Relaxed structures from a DFT study of Ni(iPr-amd)2 adsorbed on Al-terminated NiAl(100)

They can include metastable forms and reference structures, such as a clean host or a free molecule. Learned potentials proposed many of the starting structures, and made any amorphous part.

A slab (Al72C16H34N4Ni55), relaxed in rev-vdW-DF2 with the first 72 atoms held:
181
Lattice="12.2214 0 0 0 12.2214 0 0 0 30" pbc="T T F"
Al 2.037 0 6
Al 6.111 0 6
Al 10.184 0 6
Al 0 2.037 6
Al 4.074 2.037 6
Al 8.148 2.037 6
Al 2.037 4.074 6
Al 6.111 4.074 6
Al 10.184 4.074 6
Al 0 6.111 6
Al 4.074 6.111 6
Al 8.148 6.111 6
Al 2.037 8.148 6
Al 6.111 8.148 6
Al 10.184 8.148 6
Al 0 10.184 6
Al 4.074 10.184 6
Al 8.148 10.184 6
Ni 0 0 7.44
Ni 4.074 0 7.44
Ni 8.148 0 7.44
Ni 2.037 2.037 7.44
Ni 6.111 2.037 7.44
Ni 10.184 2.037 7.44
Ni 0 4.074 7.44
Ni 4.074 4.074 7.44
Ni 8.148 4.074 7.44
Ni 2.037 6.111 7.44
Ni 6.111 6.111 7.44
Ni 10.184 6.111 7.44
Ni 0 8.148 7.44
Ni 4.074 8.148 7.44
Ni 8.148 8.148 7.44
Ni 2.037 10.184 7.44
Ni 6.111 10.184 7.44
Ni 10.184 10.184 7.44
Al 2.037 0 8.881
Al 6.111 0 8.881
Al 10.184 0 8.881
Al 0 2.037 8.881
Al 4.074 2.037 8.881
Al 8.148 2.037 8.881
Al 2.037 4.074 8.881
Al 6.111 4.074 8.881
Al 10.184 4.074 8.881
Al 0 6.111 8.881
Al 4.074 6.111 8.881
Al 8.148 6.111 8.881
Al 2.037 8.148 8.881
Al 6.111 8.148 8.881
Al 10.184 8.148 8.881
Al 0 10.184 8.881
Al 4.074 10.184 8.881
Al 8.148 10.184 8.881
Ni 0 0 10.321
Ni 4.074 0 10.321
Ni 8.148 0 10.321
Ni 2.037 2.037 10.321
Ni 6.111 2.037 10.321
Ni 10.184 2.037 10.321
Ni 0 4.074 10.321
Ni 4.074 4.074 10.321
Ni 8.148 4.074 10.321
Ni 2.037 6.111 10.321
Ni 6.111 6.111 10.321
Ni 10.184 6.111 10.321
Ni 0 8.148 10.321
Ni 4.074 8.148 10.321
Ni 8.148 8.148 10.321
Ni 2.037 10.184 10.321
Ni 6.111 10.184 10.321
Ni 10.184 10.184 10.321
Al 2.036 0.006 11.778
Al 6.109 0.005 11.784
Al 0.013 2.048 11.781
Al 4.081 2.03 11.795
Al 8.142 2.034 11.774
Al 2.041 4.077 11.792
Al 6.109 4.063 11.779
Al 10.204 4.078 11.78
Al 0.011 6.104 11.786
Al 4.072 6.098 11.785
Al 8.15 6.123 11.772
Al 2.038 8.141 11.778
Al 6.107 8.141 11.781
Al 10.17 8.153 11.776
Al 4.066 10.177 11.775
Al 8.143 10.186 11.788
Al 12.21 10.199 11.772
Al 10.183 12.219 11.782
Ni 10.204 2.036 13.219
Ni 8.157 4.095 13.192
Ni 6.131 6.105 13.235
Ni 10.177 6.12 13.239
Ni 12.201 8.179 13.193
Ni 2.009 10.195 13.233
Ni 6.092 10.16 13.228
Ni 8.157 0.012 13.27
Ni 12.219 0.007 13.26
Ni 2.044 2.029 13.269
Ni 6.114 2.039 13.335
Ni 4.108 4.046 13.273
Ni 0.011 4.081 13.336
Ni 2.057 6.12 13.314
Ni 4.064 8.118 13.266
Ni 8.137 8.146 13.287
Ni 10.173 10.186 13.264
Ni 4.059 12.202 13.263
Al 12.214 2.028 14.643
Al 8.197 2.071 14.599
Al 2.08 4.064 14.621
Al 10.162 4.081 14.643
Al 4.114 6.087 14.645
Al 12.208 6.167 14.615
Al 1.999 8.176 14.628
Al 10.191 8.151 14.65
Al 4.053 10.155 14.615
Al 2.034 12.212 14.647
Al 6.105 12.181 14.605
Al 10.184 0.006 14.663
Al 4.066 2.013 14.692
Al 6.149 4.09 14.656
Al 8.157 6.096 14.663
Al 6.098 8.14 14.663
Al 8.123 10.194 14.655
Al 12.206 10.185 14.657
H 6.878 1.606 16.973
H 0.375 2.256 17.14
H 11.805 4.519 17.286
H 1.37 4.596 17.354
H 2.354 6.808 17.374
H 4.948 11.762 17.385
H 6.913 5.643 17.699
H 0.52 0.117 17.754
C 0.468 4.26 17.89
H 3.702 10.595 17.875
C 7.154 1.575 18.039
H 3.806 7.605 18.015
H 8.229 1.352 18.111
C 0.501 2.762 18.146
C 4.575 11.164 18.231
H 7.542 3.655 18.291
H 5.689 6.751 18.342
C 2.876 7.089 18.301
H 1.798 11.223 18.271
N 5.484 3.368 18.396
N 3.833 4.778 18.444
H 6.603 0.746 18.502
H 10.588 2.754 18.512
C 5.173 4.663 18.46
C 6.172 5.782 18.504
H 5.357 10.437 18.507
C 1.229 12.112 18.565
N 1.767 2.357 18.735
Ni 3.652 2.873 18.669
C 6.837 2.908 18.705
C 2.136 1.064 18.811
H 0.397 4.812 18.84
H 2.243 7.811 18.844
C 11.504 2.388 19.004
N 3.438 1.018 19.067
H 11.394 1.308 19.154
C 3.136 5.855 19.17
H 2.155 5.421 19.405
C 4.235 12.071 19.42
H 6.719 5.81 19.459
H 0.642 11.866 19.464
H 5.186 0.266 19.79
H 11.587 2.869 19.992
C 7.053 2.826 20.222
H 2.725 10.735 20.301
H 4.689 6.806 20.415
H 8.072 2.478 20.452
C 3.765 6.222 20.522
C 3.636 11.278 20.59
H 6.335 2.119 20.666
H 6.904 3.803 20.704
H 4.366 10.534 20.944
H 3.99 5.313 21.101
H 3.057 6.83 21.106
H 3.391 11.948 21.427

A slab (Al72C16H34N4Ni55), relaxed in rev-vdW-DF2 with the first 72 atoms held:
181
Lattice="12.2214 0 0 0 12.2214 0 0 0 30" pbc="T T F"
Al 2.037 0 6
Al 6.111 0 6
Al 10.184 0 6
Al 0 2.037 6
Al 4.074 2.037 6
Al 8.148 2.037 6
Al 2.037 4.074 6
Al 6.111 4.074 6
Al 10.184 4.074 6
Al 0 6.111 6
Al 4.074 6.111 6
Al 8.148 6.111 6
Al 2.037 8.148 6
Al 6.111 8.148 6
Al 10.184 8.148 6
Al 0 10.184 6
Al 4.074 10.184 6
Al 8.148 10.184 6
Ni 0 0 7.44
Ni 4.074 0 7.44
Ni 8.148 0 7.44
Ni 2.037 2.037 7.44
Ni 6.111 2.037 7.44
Ni 10.184 2.037 7.44
Ni 0 4.074 7.44
Ni 4.074 4.074 7.44
Ni 8.148 4.074 7.44
Ni 2.037 6.111 7.44
Ni 6.111 6.111 7.44
Ni 10.184 6.111 7.44
Ni 0 8.148 7.44
Ni 4.074 8.148 7.44
Ni 8.148 8.148 7.44
Ni 2.037 10.184 7.44
Ni 6.111 10.184 7.44
Ni 10.184 10.184 7.44
Al 2.037 0 8.881
Al 6.111 0 8.881
Al 10.184 0 8.881
Al 0 2.037 8.881
Al 4.074 2.037 8.881
Al 8.148 2.037 8.881
Al 2.037 4.074 8.881
Al 6.111 4.074 8.881
Al 10.184 4.074 8.881
Al 0 6.111 8.881
Al 4.074 6.111 8.881
Al 8.148 6.111 8.881
Al 2.037 8.148 8.881
Al 6.111 8.148 8.881
Al 10.184 8.148 8.881
Al 0 10.184 8.881
Al 4.074 10.184 8.881
Al 8.148 10.184 8.881
Ni 0 0 10.321
Ni 4.074 0 10.321
Ni 8.148 0 10.321
Ni 2.037 2.037 10.321
Ni 6.111 2.037 10.321
Ni 10.184 2.037 10.321
Ni 0 4.074 10.321
Ni 4.074 4.074 10.321
Ni 8.148 4.074 10.321
Ni 2.037 6.111 10.321
Ni 6.111 6.111 10.321
Ni 10.184 6.111 10.321
Ni 0 8.148 10.321
Ni 4.074 8.148 10.321
Ni 8.148 8.148 10.321
Ni 2.037 10.184 10.321
Ni 6.111 10.184 10.321
Ni 10.184 10.184 10.321
Al 2.048 12.191 11.73
Al 6.135 0.043 11.8
Al 10.165 0.031 11.782
Al 4.115 2.04 11.773
Al 8.137 2.054 11.837
Al 12.185 2.055 11.781
Al 2.011 4.082 11.77
Al 6.128 4.051 11.825
Al 10.146 4.07 11.815
Al 0.006 6.096 11.77
Al 4.071 6.111 11.768
Al 8.154 6.088 11.793
Al 2.052 8.134 11.788
Al 6.111 8.143 11.754
Al 10.2 8.128 11.769
Al 0.007 10.177 11.75
Al 4.058 10.162 11.758
Al 8.149 10.223 11.764
Ni 2.044 1.966 13.102
Ni 6.067 10.191 13.138
Ni 0.05 12.186 13.14
Ni 4.061 4.091 13.248
Ni 6.085 6.102 13.21
Ni 0.034 8.19 13.198
Ni 8.19 8.174 13.186
Ni 10.203 10.19 13.195
Ni 4.053 12.178 13.18
Ni 2.129 6.119 13.337
Ni 10.184 6.069 13.342
Ni 4.071 8.145 13.292
Ni 2.035 10.183 13.258
Ni 8.172 0.102 13.4
Ni 10.149 2.079 13.363
Ni 8.129 4.054 13.433
Ni 12.061 4.063 13.361
Ni 6.154 2.082 13.463
Al 1.968 3.98 14.503
Al 0.045 6.173 14.492
Al 6.147 8.199 14.546
Al 2.036 0.003 14.641
Al 0.055 1.963 14.601
Al 4.011 1.984 14.566
Al 8.108 6.208 14.6
Al 10.21 8.189 14.606
Al 8.121 10.193 14.55
Al 6.054 12.161 14.619
Al 10.293 12.2 14.574
Al 4.128 6.139 14.702
Al 2.036 8.183 14.684
Al 4.09 10.191 14.664
Al 12.219 10.191 14.668
Al 5.953 4.156 14.808
Al 8.171 2.063 14.88
Al 10.153 4.065 14.883
Ni 7.915 4.391 16.038
H 3.308 3.918 16.448
N 4.888 5.247 16.363
H 0.191 5.683 16.596
N 8.672 1.897 16.802
N 10.287 3.607 16.912
H 6.932 0.845 17.017
H 8.909 11.351 17.008
H 10.759 6.202 17.092
C 3.912 4.465 17.209
C 5.791 5.965 17.207
C 9.819 2.396 17.306
N 7.009 5.5 17.347
H 8.342 7.914 17.274
C 11.655 5.647 17.405
H 2.461 6.09 17.431
H 5.257 2.78 17.455
H 4.256 7.441 17.531
H 10.806 0.556 17.617
C 7.849 0.957 17.631
H 5.895 8.085 17.573
H 0.049 3.619 17.677
C 11.338 4.207 17.796
C 5.276 7.223 17.864
C 8.363 11.751 17.876
C 2.92 5.287 18.03
H 7.494 11.093 18.043
C 4.588 3.404 18.065
H 8.888 5.527 18.117
C 10.661 1.493 18.182
H 12.12 6.181 18.247
C 8.28 7.548 18.312
H 11.654 1.906 18.382
H 2.116 4.613 18.366
C 7.955 6.05 18.366
H 3.823 2.747 18.509
H 7.091 2.643 18.766
H 9.269 7.704 18.772
H 9.015 11.676 18.758
C 7.422 1.614 18.945
H 5.171 3.853 18.883
H 3.375 5.729 18.928
H 7.562 8.169 18.863
H 5.282 7.165 18.965
H 10.192 1.234 19.139
C 10.944 4.243 19.289
H 6.586 1.05 19.389
H 10.32 5.121 19.502
H 10.4 3.359 19.636
H 8.238 1.632 19.684
H 7.465 4.504 19.828
C 7.554 5.598 19.774
H 11.858 4.338 19.896
H 6.6 6.041 20.094
H 8.323 5.915 20.496

A slab (Al72C16H34N4Ni55), relaxed in rev-vdW-DF2 with the first 72 atoms held:
181
Lattice="12.2214 0 0 0 12.2214 0 0 0 30" pbc="T T F"
Al 2.037 0 6
Al 6.111 0 6
Al 10.184 0 6
Al 0 2.037 6
Al 4.074 2.037 6
Al 8.148 2.037 6
Al 2.037 4.074 6
Al 6.111 4.074 6
Al 10.184 4.074 6
Al 0 6.111 6
Al 4.074 6.111 6
Al 8.148 6.111 6
Al 2.037 8.148 6
Al 6.111 8.148 6
Al 10.184 8.148 6
Al 0 10.184 6
Al 4.074 10.184 6
Al 8.148 10.184 6
Ni 0 0 7.44
Ni 4.074 0 7.44
Ni 8.148 0 7.44
Ni 2.037 2.037 7.44
Ni 6.111 2.037 7.44
Ni 10.184 2.037 7.44
Ni 0 4.074 7.44
Ni 4.074 4.074 7.44
Ni 8.148 4.074 7.44
Ni 2.037 6.111 7.44
Ni 6.111 6.111 7.44
Ni 10.184 6.111 7.44
Ni 0 8.148 7.44
Ni 4.074 8.148 7.44
Ni 8.148 8.148 7.44
Ni 2.037 10.184 7.44
Ni 6.111 10.184 7.44
Ni 10.184 10.184 7.44
Al 2.037 0 8.881
Al 6.111 0 8.881
Al 10.184 0 8.881
Al 0 2.037 8.881
Al 4.074 2.037 8.881
Al 8.148 2.037 8.881
Al 2.037 4.074 8.881
Al 6.111 4.074 8.881
Al 10.184 4.074 8.881
Al 0 6.111 8.881
Al 4.074 6.111 8.881
Al 8.148 6.111 8.881
Al 2.037 8.148 8.881
Al 6.111 8.148 8.881
Al 10.184 8.148 8.881
Al 0 10.184 8.881
Al 4.074 10.184 8.881
Al 8.148 10.184 8.881
Ni 0 0 10.321
Ni 4.074 0 10.321
Ni 8.148 0 10.321
Ni 2.037 2.037 10.321
Ni 6.111 2.037 10.321
Ni 10.184 2.037 10.321
Ni 0 4.074 10.321
Ni 4.074 4.074 10.321
Ni 8.148 4.074 10.321
Ni 2.037 6.111 10.321
Ni 6.111 6.111 10.321
Ni 10.184 6.111 10.321
Ni 0 8.148 10.321
Ni 4.074 8.148 10.321
Ni 8.148 8.148 10.321
Ni 2.037 10.184 10.321
Ni 6.111 10.184 10.321
Ni 10.184 10.184 10.321
Al 6.106 0.002 11.788
Al 10.176 0.015 11.773
Al 4.071 2.039 11.785
Al 8.143 2.038 11.783
Al 12.218 2.042 11.78
Al 2.043 4.066 11.795
Al 6.104 4.069 11.776
Al 10.194 4.086 11.782
Al 0.004 6.115 11.793
Al 4.071 6.096 11.779
Al 8.17 6.117 11.779
Al 2.037 8.133 11.784
Al 10.195 8.141 11.786
Al 6.116 8.163 11.771
Al 0.003 10.181 11.78
Al 4.072 10.174 11.781
Al 8.135 10.191 11.777
Al 2.028 12.214 11.775
Ni 12.195 0.011 13.248
Ni 8.161 4.078 13.226
Ni 6.122 6.132 13.173
Ni 4.096 8.133 13.235
Ni 8.144 8.162 13.248
Ni 10.169 10.215 13.192
Ni 4.058 12.188 13.224
Ni 8.137 0.005 13.257
Ni 2.017 2.018 13.267
Ni 10.174 2.045 13.261
Ni 6.113 2.054 13.277
Ni 0.005 4.071 13.267
Ni 4.076 4.066 13.332
Ni 2.073 6.081 13.278
Ni 10.195 6.12 13.342
Ni 0.022 8.16 13.303
Ni 2.03 10.152 13.266
Ni 6.105 10.184 13.29
Al 4.062 1.988 14.605
Al 12.211 2.035 14.648
Al 6.153 4.118 14.617
Al 10.176 4.066 14.641
Al 0.043 6.107 14.626
Al 8.118 6.122 14.64
Al 2.078 8.122 14.645
Al 10.179 8.206 14.619
Al 8.159 10.195 14.649
Al 12.188 10.208 14.636
Al 2.023 12.189 14.61
Al 6.089 0.009 14.654
Al 10.165 0.001 14.658
Al 8.14 2.045 14.664
Al 2.026 4.049 14.691
Al 4.122 6.116 14.659
Al 6.119 8.129 14.661
Al 4.066 10.17 14.663
H 4.704 3.423 17.003
H 10.454 4.248 17.106
H 9.713 6.531 17.298
H 2.671 1.371 17.403
H 11.498 6.551 17.401
H 0.344 8.725 17.422
H 10.512 2.07 17.716
H 4.829 7.403 17.778
H 1.393 0.234 17.887
C 10.577 6.23 17.912
C 4.943 3.34 18.075
C 10.561 4.727 18.131
H 1.814 9.464 18.092
C 2.28 0.78 18.245
H 6.007 3.071 18.168
H 11.739 0.918 18.272
H 8.417 4.775 18.426
H 5.392 5.398 18.395
H 3.648 8.545 18.442
C 0.86 8.983 18.359
H 3.042 0.032 18.521
C 11.191 1.825 18.547
H 4.346 2.52 18.491
N 3.326 5.171 18.476
C 3.058 6.474 18.537
N 1.724 6.636 18.51
C 4.097 7.558 18.589
N 11.797 4.275 18.746
Ni 1.476 4.735 18.718
C 12.127 2.97 18.815
C 4.661 4.66 18.78
C 9.303 4.364 18.936
H 10.503 6.758 18.875
H 0.246 9.727 18.894
H 9.153 3.283 19.045
N 1.201 2.884 19.09
C 1.058 7.736 19.228
H 10.572 1.601 19.431
C 1.961 1.691 19.439
H 0.057 7.342 19.447
H 4.649 7.555 19.542
H 2.923 2.076 19.814
H 9.368 4.809 19.941
H 0.403 0.404 20.308
C 4.862 4.528 20.296
H 5.868 4.143 20.523
H 2.632 8.615 20.501
C 1.333 0.91 20.602
C 1.68 8.073 20.591
H 4.119 3.831 20.715
H 4.737 5.496 20.804
H 2.035 0.138 20.951
H 1.854 7.154 21.171
H 0.992 8.712 21.165
H 1.111 1.583 21.443

A slab (Al72C16H34N4Ni55), relaxed in rev-vdW-DF2 with the first 72 atoms held:
181
Lattice="12.2214 0 0 0 12.2214 0 0 0 30" pbc="T T F"
Al 2.037 0 6
Al 6.111 0 6
Al 10.184 0 6
Al 0 2.037 6
Al 4.074 2.037 6
Al 8.148 2.037 6
Al 2.037 4.074 6
Al 6.111 4.074 6
Al 10.184 4.074 6
Al 0 6.111 6
Al 4.074 6.111 6
Al 8.148 6.111 6
Al 2.037 8.148 6
Al 6.111 8.148 6
Al 10.184 8.148 6
Al 0 10.184 6
Al 4.074 10.184 6
Al 8.148 10.184 6
Ni 0 0 7.44
Ni 4.074 0 7.44
Ni 8.148 0 7.44
Ni 2.037 2.037 7.44
Ni 6.111 2.037 7.44
Ni 10.184 2.037 7.44
Ni 0 4.074 7.44
Ni 4.074 4.074 7.44
Ni 8.148 4.074 7.44
Ni 2.037 6.111 7.44
Ni 6.111 6.111 7.44
Ni 10.184 6.111 7.44
Ni 0 8.148 7.44
Ni 4.074 8.148 7.44
Ni 8.148 8.148 7.44
Ni 2.037 10.184 7.44
Ni 6.111 10.184 7.44
Ni 10.184 10.184 7.44
Al 2.037 0 8.881
Al 6.111 0 8.881
Al 10.184 0 8.881
Al 0 2.037 8.881
Al 4.074 2.037 8.881
Al 8.148 2.037 8.881
Al 2.037 4.074 8.881
Al 6.111 4.074 8.881
Al 10.184 4.074 8.881
Al 0 6.111 8.881
Al 4.074 6.111 8.881
Al 8.148 6.111 8.881
Al 2.037 8.148 8.881
Al 6.111 8.148 8.881
Al 10.184 8.148 8.881
Al 0 10.184 8.881
Al 4.074 10.184 8.881
Al 8.148 10.184 8.881
Ni 0 0 10.321
Ni 4.074 0 10.321
Ni 8.148 0 10.321
Ni 2.037 2.037 10.321
Ni 6.111 2.037 10.321
Ni 10.184 2.037 10.321
Ni 0 4.074 10.321
Ni 4.074 4.074 10.321
Ni 8.148 4.074 10.321
Ni 2.037 6.111 10.321
Ni 6.111 6.111 10.321
Ni 10.184 6.111 10.321
Ni 0 8.148 10.321
Ni 4.074 8.148 10.321
Ni 8.148 8.148 10.321
Ni 2.037 10.184 10.321
Ni 6.111 10.184 10.321
Ni 10.184 10.184 10.321
Al 6.127 4.067 11.741
Al 8.137 6.081 11.735
Al 10.184 0.001 11.767
Al 4.092 2.001 11.758
Al 8.168 2.021 11.785
Al 0.004 2.05 11.762
Al 2.036 4.118 11.774
Al 10.181 4.053 11.768
Al 4.048 6.139 11.789
Al 0.008 6.151 11.766
Al 2.025 8.172 11.838
Al 6.066 8.154 11.782
Al 10.222 8.156 11.777
Al 0.021 10.178 11.822
Al 4.038 10.165 11.819
Al 8.128 10.194 11.774
Al 2.047 12.203 11.792
Al 6.121 12.201 11.765
Ni 4.117 4.048 13.132
Ni 8.141 8.085 13.084
Ni 12.198 0.017 13.213
Ni 2.086 2.083 13.183
Ni 6.154 2.072 13.19
Ni 8.141 4.071 13.243
Ni 12.207 4.113 13.204
Ni 6.119 6.059 13.193
Ni 10.118 6.066 13.192
Ni 8.249 0.004 13.347
Ni 10.192 2.021 13.277
Ni 5.977 10.159 13.348
Ni 10.196 10.218 13.258
Ni 4.08 12.157 13.332
Ni 2.023 6.226 13.379
Ni 4.029 8.146 13.398
Ni 2.03 10.172 13.433
Ni 0.035 8.256 13.464
Al 6.16 0.052 14.481
Al 12.129 6.122 14.495
Al 8.097 10.086 14.518
Al 2.01 0.116 14.588
Al 0.046 2.107 14.565
Al 4.109 2.069 14.593
Al 2.078 4.09 14.597
Al 4.112 6.024 14.603
Al 6.168 8.071 14.597
Al 10.1 8.122 14.567
Al 10.248 0.032 14.716
Al 8.156 2.072 14.683
Al 6.103 4.053 14.663
Al 10.176 4.063 14.652
Al 8.132 6.117 14.656
Al 12.109 10.304 14.825
Al 2.029 8.178 14.911
Al 4.05 10.153 14.856
Ni 1.87 10.542 16.054
N 11.054 11.376 16.366
H 9.646 9.873 16.516
H 0.639 5.69 16.564
H 6.263 11.736 16.567
N 2.495 7.986 16.885
N 4.052 9.77 16.909
H 4.665 0.161 17.097
H 12.12 7.268 17.066
C 10.145 10.548 17.247
C 11.945 12.131 17.191
H 2.18 1.95 17.301
C 3.678 8.511 17.28
N 0.956 11.699 17.326
H 8.535 12.027 17.283
C 0.559 6.445 17.371
H 5.619 7.69 17.425
C 5.523 11.761 17.392
H 10.359 1.324 17.521
H 11.974 2.014 17.68
H 11.796 9.223 17.733
H 6.02 9.717 17.712
H 2.603 6.039 17.777
C 1.942 6.928 17.794
C 5.118 10.352 17.799
C 11.371 1.12 17.888
H 4.37 6.596 18.036
C 4.68 7.645 18.012
C 9.027 11.31 17.958
H 2.833 11.788 18.093
H 6.047 0.038 18.222
H 0.074 5.915 18.205
C 10.916 9.664 18.222
C 2.149 1.557 18.33
H 8.269 10.581 18.289
C 1.881 0.046 18.352
H 10.263 8.848 18.572
H 3.139 1.738 18.778
H 9.38 11.85 18.849
H 1.418 2.137 18.909
H 11.326 0.993 18.983
H 4.924 7.962 19.033
H 11.262 10.227 19.103
C 1.831 7.46 19.23
H 1.138 8.315 19.259
C 4.689 10.417 19.287
H 3.896 9.704 19.542
H 4.318 11.418 19.541
H 2.793 7.783 19.644
C 1.497 11.766 19.747
H 1.432 10.669 19.764
H 1.433 6.673 19.889
H 5.556 10.219 19.937
H 0.534 12.177 20.081
H 2.26 12.078 20.477

A slab (Al72C16H34N4Ni55), relaxed in rev-vdW-DF2 with the first 72 atoms held:
181
Lattice="12.2214 0 0 0 12.2214 0 0 0 30" pbc="T T F"
Al 2.037 0 6
Al 6.111 0 6
Al 10.184 0 6
Al 0 2.037 6
Al 4.074 2.037 6
Al 8.148 2.037 6
Al 2.037 4.074 6
Al 6.111 4.074 6
Al 10.184 4.074 6
Al 0 6.111 6
Al 4.074 6.111 6
Al 8.148 6.111 6
Al 2.037 8.148 6
Al 6.111 8.148 6
Al 10.184 8.148 6
Al 0 10.184 6
Al 4.074 10.184 6
Al 8.148 10.184 6
Ni 0 0 7.44
Ni 4.074 0 7.44
Ni 8.148 0 7.44
Ni 2.037 2.037 7.44
Ni 6.111 2.037 7.44
Ni 10.184 2.037 7.44
Ni 0 4.074 7.44
Ni 4.074 4.074 7.44
Ni 8.148 4.074 7.44
Ni 2.037 6.111 7.44
Ni 6.111 6.111 7.44
Ni 10.184 6.111 7.44
Ni 0 8.148 7.44
Ni 4.074 8.148 7.44
Ni 8.148 8.148 7.44
Ni 2.037 10.184 7.44
Ni 6.111 10.184 7.44
Ni 10.184 10.184 7.44
Al 2.037 0 8.881
Al 6.111 0 8.881
Al 10.184 0 8.881
Al 0 2.037 8.881
Al 4.074 2.037 8.881
Al 8.148 2.037 8.881
Al 2.037 4.074 8.881
Al 6.111 4.074 8.881
Al 10.184 4.074 8.881
Al 0 6.111 8.881
Al 4.074 6.111 8.881
Al 8.148 6.111 8.881
Al 2.037 8.148 8.881
Al 6.111 8.148 8.881
Al 10.184 8.148 8.881
Al 0 10.184 8.881
Al 4.074 10.184 8.881
Al 8.148 10.184 8.881
Ni 0 0 10.321
Ni 4.074 0 10.321
Ni 8.148 0 10.321
Ni 2.037 2.037 10.321
Ni 6.111 2.037 10.321
Ni 10.184 2.037 10.321
Ni 0 4.074 10.321
Ni 4.074 4.074 10.321
Ni 8.148 4.074 10.321
Ni 2.037 6.111 10.321
Ni 6.111 6.111 10.321
Ni 10.184 6.111 10.321
Ni 0 8.148 10.321
Ni 4.074 8.148 10.321
Ni 8.148 8.148 10.321
Ni 2.037 10.184 10.321
Ni 6.111 10.184 10.321
Ni 10.184 10.184 10.321
Al 12.214 2.033 11.746
Al 8.143 10.155 11.741
Al 12.209 10.191 11.737
Al 10.219 12.206 11.735
Al 2.035 0.005 11.752
Al 6.118 0.009 11.764
Al 4.078 2.095 11.77
Al 8.116 2.068 11.781
Al 2.074 4.096 11.802
Al 10.15 4.081 11.784
Al 0.02 6.099 11.788
Al 4.097 6.108 11.845
Al 8.126 6.088 11.834
Al 2.066 8.117 11.784
Al 6.1 8.118 11.822
Al 10.154 8.128 11.783
Al 4.082 10.179 11.772
Al 6.091 4.109 11.857
Ni 10.194 1.991 13.134
Ni 12.206 8.178 13.133
Ni 1.979 10.2 13.118
Ni 8.238 12.214 13.097
Ni 4.083 0.07 13.184
Ni 1.935 1.978 13.209
Ni 12.191 4.034 13.218
Ni 10.246 10.214 13.24
Ni 10.199 6.074 13.327
Ni 8.105 8.124 13.311
Ni 6.09 10.116 13.31
Ni 0.003 12.205 13.266
Ni 6.09 2.127 13.368
Ni 8.066 4.019 13.401
Ni 2.176 6.133 13.416
Ni 6.088 6.129 13.442
Ni 4.091 8.175 13.372
Ni 4.207 4.24 13.583
Al 3.965 2.069 14.49
Al 2.004 4.021 14.536
Al 8.2 10.234 14.463
Al 6.19 12.212 14.499
Al 8.212 1.917 14.633
Al 10.181 3.976 14.613
Al 0.044 6.136 14.586
Al 1.965 8.243 14.602
Al 10.223 8.157 14.603
Al 3.986 10.285 14.551
Al 2.033 12.184 14.645
Al 10.194 0.018 14.66
Al 12.175 2.02 14.672
Al 8.175 6.088 14.672
Al 0.017 10.158 14.673
Al 6.142 8.232 14.841
Al 4.108 6.276 14.931
Al 6.154 3.89 15.129
Ni 6.298 6.104 16.078
H 4.914 0.969 16.359
H 8.163 9.356 16.609
H 2.239 4.745 16.846
N 4.303 6.766 16.931
N 5.707 8.639 16.86
H 5.901 10.752 16.87
N 6.435 3.346 17.069
H 10.258 5.488 17.14
H 3.9 2.181 17.23
H 3.893 4.141 17.212
C 4.558 8.082 17.248
C 4.742 1.48 17.321
N 7.484 5.372 17.448
H 8.357 7.211 17.48
H 2.495 8.549 17.485
C 7.744 9.839 17.511
C 6.213 9.892 17.502
C 3.04 4.709 17.605
H 3.558 9.945 17.641
H 8.164 10.853 17.587
C 7.429 4.077 17.681
H 6.802 1.369 17.806
C 6.007 2.144 17.849
H 9.433 3.397 17.867
C 3.458 8.886 17.904
H 4.424 0.684 18.015
C 3.481 6.101 18.002
C 9.949 5.958 18.086
C 8.45 6.301 18.092
H 2.567 6.695 18.177
H 10.515 6.899 18.174
H 8.108 9.246 18.365
C 8.51 3.366 18.468
H 2.625 4.18 18.477
H 8.28 2.311 18.636
H 10.251 5.306 18.917
H 3.401 8.789 18.998
C 5.804 10.168 18.96
H 5.201 5.43 19.13
H 4.806 10.596 19.087
C 5.712 2.489 19.322
C 4.295 6.03 19.298
H 4.793 3.089 19.388
H 8.719 3.837 19.437
H 6.521 10.894 19.372
C 7.973 6.661 19.503
H 6.951 7.06 19.476
H 4.608 7.025 19.646
H 5.88 9.253 19.569
H 6.513 3.05 19.817
H 5.551 1.56 19.89
H 8.637 7.423 19.942
H 3.701 5.564 20.099
H 7.983 5.784 20.169
